Formula, Case, Functional, Remark, Result
wurtzite Al₀.₇₅Sc₀.₂₅N co-doped with Zn (4.17% of cation sites) and Hf (4.17% of cation sites), "σ = 0, monodomain, single SQS configuration, Al₃₂Sc₁₂Hf₂Zn₂N₄₈", PBEsol, the same calculation in r2SCAN+rVV10 missed its lab check, "33 component of the piezoelectric strain tensor d 22.4 pm/V; 31 component of the piezoelectric strain tensor d -8.2 pm/V; 15 component of the piezoelectric strain tensor d -3.2 pm/V; clamped-film piezoelectric coefficient d33,f along c 12.03 pm/V"
otherwise H-covered Si(001)-2×1 under +3.0% in-plane strain, "reaction Cl* + H* → HCl(g) (recombinative desorption) at the two atoms of one dimer (Si-Cl and Si-H), 2.51 nm² supercell", HSE06-D3(BJ)//r2SCAN+rVV10 with a ωB97M-V cluster correction, r2SCAN+rVV10 missed its lab check on barriers; no saddle was found, activation barrier 3.09 eV